compound  system  functional  remark  intrinsic barrier from the adsorbed state [eV]
4H-SiC(000-1), with one H on each top C atom  etch step (*Si)3CH + I(g) → (*Si)3C• + HI(g) (I• taking H), 0.98 nm² cell  HSE06-D3(BJ)//r2SCAN+rVV10  this method missed its lab check on barriers; its electronic state is in doubt; no saddle was found; on the hexagonally stacked one of this polytype's two terraces; semilocal DFT tends to lower or remove radicals' barriers; the gas has taken charge in one state, which semilocal DFT tends to put too low  1.61